Computed values

Crystal & Symmetry & Case & Method & Remark & Result \\
\hline
Te2Se & R3m & at 1 gigapascals & r²SCAN+D3(BJ) & - & lowest q = 0 optical phonon frequency ν_opt (minus sign if imaginary) 83.54 cm^-1; orientation-averaged phonon thermal conductivity at 300 K 2.418 W/(m K); lattice thermal conductivity perpendicular to the c axis at 300 K 3.006 W/(m K); c-axis component of the lattice thermal conductivity tensor at 300 K 1.242 W/(m K); lattice thermal conductivity (κxx + κyy + κzz)/3 at 300 K with one isotope per element 2.433 W/(m K) \\
CuBa2O2F & R-3m & biaxially strained by +1% in the (0001) plane & r²SCAN+D3(BJ)-ATM & - & lowest q = 0 optical phonon frequency ν_opt (minus sign if imaginary) 53.40 cm^-1; one-third of the trace of the high-frequency dielectric tensor 3.523; direction-averaged n(0) 1.877; extraordinary minus ordinary refractive index -0.128 \\
SrCaF4 & Cmmm & - & r²SCAN & - & lowest q = 0 optical phonon frequency ν_opt (minus sign if imaginary) 29.86 cm^-1; one-third of the trace of the high-frequency dielectric tensor 2.002; direction-averaged n(0) 1.415 \\
ZnIn2GeN4 & I-42m & - & HSE & - & lowest q = 0 optical phonon frequency ν_opt (minus sign if imaginary) 144.3 cm^-1 \\
PtPd2Au & P4/mmm & - & GGA-PBEsol & - & lowest q = 0 optical phonon frequency ν_opt (minus sign if imaginary) 112.2 cm^-1; basal-plane ρe-ph at 300 K 6.200 μΩ-cm; phonon-limited electrical resistivity ρc at 300 K 6.672 μΩ-cm; λe-ph 0.269; electron mean free path at 300 K 13.50 nm \\
FeCa2O2F2 & I4/mmm & - & GGA-PBEsol & doubtful & lowest q = 0 optical phonon frequency ν_opt (minus sign if imaginary) 148.1 cm^-1 \\
Ga4BSb5 & I-4m2 & - & PET-OMat-S+D3(BJ) (machine-learned potential) & - & lowest q = 0 optical phonon frequency ν_opt (minus sign if imaginary) 41.19 cm^-1 \\
YZrZn4 & F-43m & - & PET-MAD-S 1.6 (machine-learned potential) & - & lowest q = 0 optical phonon frequency ν_opt (minus sign if imaginary) 110.7 cm^-1 \\
zinc molybdate & I41/a & at 4 gigapascals & GGA-PBEsol & - & lowest q = 0 optical phonon frequency ν_opt (minus sign if imaginary) -69.46 cm^-1 \\
InCuSr2O3S & P4/nmm & biaxially strained by -0.8% in the (001) plane & SevenNet-0 (machine-learned potential) & - & lowest q = 0 optical phonon frequency ν_opt (minus sign if imaginary) -63.63 cm^-1 \\
AgNi7 & Fm-3m & - & GGA-PBEsol & - & lowest q = 0 optical phonon frequency ν_opt (minus sign if imaginary) 110.7 cm^-1 \\
δ-Ni2Al3 & P-3m1 & - & GAM & - & lowest q = 0 optical phonon frequency ν_opt (minus sign if imaginary) 206.4 cm^-1 \\